Computed values

At the TPSS level, Be2SnGeP2As2 (C2) (remark: doubtful: it includes the strain energy of another functional's geometry) shows an energy of mixing from BeSnPAs and BeGePAs in the I212121 structure of 10.88 meV/atom.